## Ag<sub>2</sub>ZnSnS<sub>4</sub> in I-42m
r²SCAN results
band edge's slope at 300 K (valence edge at a fixed lattice): -0.02 meV/K
band edge's zero point shift (valence edge at a fixed lattice): 32 meV
band edge's shift at 300 K (valence edge at a fixed lattice): 16 meV